Computed values

According to r2SCAN, the thallium osmium oxide Tl2OsO5 (Pnma) has an atomic volume of 17.2 Å3/atom.
At the r2SCAN level, the Mn-Fe-Al compound Mn2FeAl (Pmma) shows an atomic volume of 13.3 Å3/atom.
At the r2SCAN+rVV10 level, the lithium niobium sulfide LiNb2S4 (C2/m) shows a modulus of rigidity of 40 GPa and a modulus of elasticity in tension of 98 GPa.
At the an optimally tuned hybrid (PBE-based) level, TlCu4Mg8Al3Se16 (P-4m2) shows a short-range HFX fraction αSR (tuned) of 30.1 % and a quadratic spread of the Wannier function used to tune the functional of 0.65 Å².
At the r2SCAN+rVV10 level, KBC7 (P-6m2) shows an atomic volume of 12.9 Å3/atom.
According to r2SCAN, InAlTiGeO6 (C2) has a density of 2.98 g/cc, an energy relative to the most stable decomposition products of 153 meV atom⁻¹ and a cohesive energy per atom of 5.57 eV atom⁻¹.
According to r2SCAN+rVV10, Cs2KSiF7 (P4/mbm) has a density of 3.98 g/cc, an energy relative to the most stable decomposition products of 43 meV atom⁻¹ and a cohesive energy per atom of 4.57 eV atom⁻¹.
At the r2SCAN level, SrNdAlGeO6 (P21/m) shows a density of 6.56 g/cc and an energy relative to the most stable decomposition products of 20 meV atom⁻¹.
According to r2SCAN, La2CoVO6 (P21/c) (remark: the magnetic order is undecided) has a net spin moment of 0.20 Bohr magnetons per atom.
At the HSE06 level, the gallium aluminum nitride GaAl8N9 (P3m1) shows a calculated Eg of 5.26 eV.
At the r2SCAN+U level, La4GeV3O16 (C222) (remark: the magnetic order is undecided) shows a net spin moment of 0.04 Bohr magnetons per atom.
According to r2SCAN+rVV10, the calcium magnesium nickel telluride Ca2Mg7NiTe9 (R3m) has a calculated Eg of 0.30 eV.
According to the study of doping limits (r2SCAN+rVV10, against HSE06's band edges), AlGeSe (R-3m) has a p-type doping limit above the VBM of -0.87 eV.
According to r2SCAN, Zr2Ta2C3N (I4/mmm) has a modulus of rigidity of 202 GPa and a modulus of elasticity in tension of 489 GPa.
According to r2SCAN, the (100) face of calcium aluminum oxide CaAl2O4 (Pmmn) (remark: may be polar) has a surface energy per unit area of 1.72 J/m2.
At the r2SCAN level, Y2NH3 (Pn-3m) shows an atomic volume of 12.4 Å3/atom.
At the r2SCAN level, the (110) face of Ti-Os compound Ti2Os (I4/mmm) shows an electron work function of 4.38 eV.
At the r2SCAN level, the barium protactinium tantalum oxide Ba3PaTa5O18 (P321) shows a net spin moment of 0.00 Bohr magnetons per atom.
At the r2SCAN+U level, LiMg4AlV4O10 (P21/m) shows a maximum magnetic moment on an individual atom of 2.17 μ_B, a magnetisation μ0M of 0.00 T and a min(E_non-FM) − EFM of -220 meV per magnetic atom.
According to r2SCAN, the (11-1) face of K2TiO2(O2) (C2/c) has a surface energy per unit area of 0.50 J/m2.
According to r2SCAN+rVV10, the potassium sodium strontium oxide K2Na4Sr12O15 (P-3m1) has a density of 4.37 g/cc, an energy relative to the most stable decomposition products of 26 meV atom⁻¹ and a cohesive energy per atom of 4.74 eV atom⁻¹.
At the r2SCAN level, the (11-1) surface of Ba2MoO3F4 (Cc) shows a surface energy per unit area of 0.53 J/m2.
At the HSE06 level, LiAgAlBS4 (I-4) shows a calculated Eg of 3.73 eV.
At the PBEsol level, LiSr4B3N6 (Im-3m) shows a bulk elastic modulus of 80 GPa.